Calculated properties

tetragonal Ta₄HfSi₃ (No. 140) was studied in TM, where its mean density of states in a window of roughly ±0.4 eV centred on EF equals 0.586 states/eV per atom. Within DFT-PBEsol, a neutral Co-on-Pt antisite (CoPt) in tetragonal PtCo₂Ti (No. 123) (32-atom cell) is found to have a mean density of states in a window of roughly ±0.4 eV centred on EF of 1.036 states/eV per atom, a spin polarisation near the Fermi level of -37.92 %, a net spin magnetisation per cell of 12.56 Bohr magnetons and a maximum spin magnetic moment on a single atom of 1.038 Bohr magnetons. tetragonal AlGa₄Rh (No. 140) was studied in DFT (LDA), where its mean density of states in a window of roughly ±0.4 eV centred on EF equals 0.378 states/eV per atom. K replacing Sr (KSr) in rhombohedral ZnPdMgSr (No. 160) (1 in 13) was studied in MS0, where its mean density of states in a window of roughly ±0.4 eV centred on EF equals 0.472 states/eV per atom. Within HISS, a neutral Zr interstitial (Zrᵢ) in tetragonal CuZr₂Hf (No. 123) (32-atom cell) is found to have a mean density of states in a window of roughly ±0.4 eV centred on EF of 0.722 states/eV per atom. Zn replacing Ga (ZnGa) (4-fold site) in tetragonal AlGa₃Ir₄Ca₂ (No. 115) (1 in 12) was studied in DFT (r2SCAN), where its mean density of states in a window of roughly ±0.4 eV centred on EF equals 0.374 states/eV per atom. A neutral Mo vacancy (VMo) in rhombohedral MoW₃Ta₃ (No. 160) (28-atom cell) was studied in optB88-vdW, where its mean density of states in a window of roughly ±0.4 eV centred on EF equals 0.741 states/eV per atom. Within BEEF-vdW, Pd5SnSe (P4/mmm) is found to have a mean density of states in a window of roughly ±0.4 eV centred on EF of 0.567 states/eV per atom.